Task: estimate the DFT-HSE06 result for monoclinic C5H14N2O7Se2V (P2_1, No. 4).
Answer: max abs(m) in V atomic spheres 0.69 Bohr magnetons

Task: estimate the DFT-HSE06 result for rhombohedral Cs1 F6 Se1 (R-3m, No. 166).
Answer: max abs(m) in Se atomic spheres 0.16 Bohr magnetons and max abs(m) in F atomic spheres 0.13 Bohr magnetons

Task: estimate the DFT-HSE06 result for monoclinic Cl8 Fe2 Li1 Tl1 (C2/m, No. 12).
Answer: max abs(m) in Fe atomic spheres 3.93 Bohr magnetons and max abs(m) in Cl atomic spheres 0.15 Bohr magnetons

Q: What does DFT-HSE06 give for rhombohedral Mn2 O24 P6 Sn1 Ti3 (R3, No. 146)?
A: The max abs(m) in Mn atomic spheres is 4.37 Bohr magnetons and the max abs(m) in Ti atomic spheres is 0.69 Bohr magnetons.

Q: What does DFT-HSE06 give for triclinic C5H4Br13Cu5N (P-1, No. 2)?
A: The max abs(m) in Cu atomic spheres is 0.57 Bohr magnetons and the max abs(m) in Br atomic spheres is 0.16 Bohr magnetons.

Q: What does DFT-HSE06 give for rock-salt MnO (Fm-3m)?
A: The max abs(m) in Mn atomic spheres is 4.26 Bohr magnetons.
Experimentally, MnO (Fm-3m) has an ordered moment of 4.7 μB (rock-salt, for Mn).

Task: estimate the DFT-HSE06 result for orthorhombic F7 Hg2 K1 (Cmmm, No. 65).
Answer: max abs(m) in F atomic spheres 0.33 Bohr magnetons and max abs(m) in Hg atomic spheres 0.31 Bohr magnetons

Task: estimate the DFT-HSE06 result for monoclinic nickel tetrafluoride (C2/m, No. 12).
Answer: max abs(m) in Ni atomic spheres 1.76 Bohr magnetons